DFT results

[HSE06] baddeleyite (ZrO₂), Cr substituting for Zr (Cr_Zr), charge +1, spin 1/2, about C1 symmetry, nucleus: Zr with 7 O at 2.03 to 2.30 Å, 3.13 Å from the atom with the most spin (remark: not checked against measurements): ⁹¹Zr quadrupole coupling constant C_Q = -23.2 MHz, η = 0.20